dissociation of adsorbed BH3 into adsorbed BH2 and H on Mo(110) with 2.3 preadsorbed Cp ligands per nm², 1.75 nm² cell by r²SCAN+rVV10//rev-vdW-DF2 (remark: the same calculation in rev-vdW-DF2 missed its lab check on clean surfaces' barriers; the barrier may be too high, as the path starts above the reactants' lowest state; any barrier to entering the layer is left out) -> TS energy vs. gas-phase reactant -2.86 eV
reaction TiCpCl3* → TiCl3* + (Cp)* on Al-terminated γ-TiAl(110) precovered with 6.6 H per nm², 1.37 nm² cell by rev-vdW-DF2 (remark: this method missed its lab check on clean surfaces' barriers; counts from the reactant's rearranged layer; the top may be too high, as its layer is in a higher form than the reactant's; DFT didn't follow the whole path) -> TS energy vs. gas-phase reactant -0.78 eV
surface reaction W(CH3)6* → W(CH3)5* + CH3* over Si-terminated tetragonal WSi2(112) pre-covered by 7.2 H atoms per square nanometre, 1.24 nm² cell by RPBE//rev-vdW-DF2 (remark: any barrier to entering the layer is left out) -> TS energy vs. gas-phase reactant 1.17 eV
dissociation of adsorbed NH3 into adsorbed NH2 and H on Al/Co-terminated CoAl(110) with 3.3 preadsorbed I atoms per nm², 0.91 nm² cell by optB88-vdW//rev-vdW-DF2 (remark: the same calculation in rev-vdW-DF2 missed its lab check on clean surfaces' barriers; any barrier to entering the layer is left out) -> TS energy vs. gas-phase reactant -0.12 eV
N2H4* → NH2NH* + H* on EtCp-precovered Ir(211) (1.6 EtCp/nm²), 1.82 nm² cell by optB88-vdW//rev-vdW-DF2 (remark: the same calculation in rev-vdW-DF2 missed its lab check on clean surfaces' barriers; any barrier to entering the layer is left out) -> TS energy vs. gas-phase reactant -0.98 eV
reaction Hf(CH3)2Cp2* → Hf(CH3)Cp2* + CH3* on Hf/N-terminated HfN(100) by optB88-vdW//rev-vdW-DF2 (remark: the same calculation in rev-vdW-DF2 missed its lab check) -> TS energy vs. gas-phase reactant -0.57 eV
the reaction Al(C2H5)3* → Al(C2H5)2* + C2H5* on Al-terminated θ-CuAl2(001) precovered with 6.2 C2H5 per nm², 1.46 nm² cell by r²SCAN+rVV10//rev-vdW-DF2 (remark: the same calculation in rev-vdW-DF2 missed its lab check on clean surfaces' barriers; the layer has a lower arrangement that the search missed; the surface itself rearranges; the layer rearranges into a higher form than its reference, and a lower one may exist) -> TS energy vs. gas-phase reactant 1.10 eV
adsorbed Si3H8 splitting into adsorbed SiH3SiH2 and adsorbed SiH3 on the Si-terminated (111) facet of NiSi2, precovered with 7.8 CO nm⁻², 1.15 nm² cell by r²SCAN+rVV10//rev-vdW-DF2 (remark: the same calculation in rev-vdW-DF2 missed its lab check on clean surfaces' barriers; the layer has a lower arrangement that the search missed; counts from the reactant's rearranged layer; the top may be too high, as its layer is in a higher form than the reactant's; the layer is metastable; only an estimate, as no saddle converged) -> TS energy vs. gas-phase reactant 1.08 eV, transition-state energy relative to that on the clean surface, both referenced to the gas phase 0.72 eV